* amorphous Si<sub>3</sub>N<sub>4</sub>, surface groups: 4.3 NH<sub>2</sub>/nm² + 4.3 NH/nm², reaction N-H* + Ru(tmm)(CO)3 → N-Ru(CO)3(tmm·H)* (Ru(tmm)(CO)3 = tricarbonyl(trimethylenemethane)ruthenium) at a full inhibitor layer of butyltrihydroxysilane (bound by Si(nBu)(OH)3 + NH2* → SiC4H11O3* + NH3; 3.4 per nm²), less one molecule per cell,, 1.16 nm² slab cell, gas phase at 10 Pa: transition-state theory on r²SCAN+rVV10 (remark: not checked against measurements; its edge-sharing tetrahedra may be unusually reactive; one patch of a glass that a learned potential made; the product can fall back, so it assumes a further step that takes 1 s; the reference layer relaxed to a lower form; the slab has a lower form; with estimated vibrations) log10 of the net rate per site in s⁻¹, ignoring competing reactions (150 °C) -21.2, log10 of the net rate per site in s⁻¹, ignoring competing reactions (250 °C) -19.7, log10 of the net rate per site in s⁻¹, ignoring competing reactions (350 °C) -18.7
* OH-terminated amorphous SiO<sub>2</sub> (4.1 OH nm⁻²), reaction C2H3O2* + H2 → AcOH + H* at a full inhibitor layer of acetic acid (bound by AcOH + OH* → C2H3O2* + H2O; 3.4 per nm²), 1.45 nm² slab cell, gas phase at 10 Pa: transition-state theory on r²SCAN+rVV10 (remark: this method missed its lab check on layers' densities and losses; one patch of a glass that a learned potential made; the loss may only thin the layer; the slab has a lower form) log10 of the net rate per site in s⁻¹, ignoring competing reactions (150 °C) -17.6, log10 of the net rate per site in s⁻¹, ignoring competing reactions (250 °C) -13.8, log10 of the net rate per site in s⁻¹, ignoring competing reactions (350 °C) -11.3, log10 of the net rate per site in s⁻¹, ignoring competing reactions (450 °C) -9.4
* bare Ru(0001), reaction HfCp2Cl2 → C10H9Cl2Hf* + H* (by C-H scission; HfCp2Cl2 = dichlorobis(cyclopentadienyl)hafnium) at a full inhibitor layer of butanethiol (bound by BuSH → C4H9S* + ½ H2; 5.7 per nm²), less one molecule per cell,, 1.57 nm² cell, gas at 10 Pa: transition-state theory on r²SCAN+rVV10 (remark: not checked against measurements; an unconfirmed saddle; assumes that the H is carried off; with estimated vibrations) log10 of the net rate per site in s⁻¹, ignoring competing reactions (150 °C) -10.4, log10 of the net rate per site in s⁻¹, ignoring competing reactions (250 °C) -8.7, log10 of the net rate per site in s⁻¹, ignoring competing reactions (350 °C) -7.6